Crystal	Space group	System	Theory	Remark	Isotropic ²⁷Al hyperfine coupling a [MHz]	Axial ²⁷Al hyperfine coupling b (A∥ = a + 2b) [MHz]
wurtzite AlN	P63mc	substitutional Ti impurity at the Al site next to a substitutional Zr impurity at the Al site, charge -1, spin 1/2, about Cs symmetry, nucleus: Al with 4 N at 1.84 to 1.90 Å, 3.27 Å from the atom with the most spin, mean of 2 alike	r2SCAN on HSE06 geometries	the ground state is unsure; the isotropic part lacks core polarization	16.9	1.05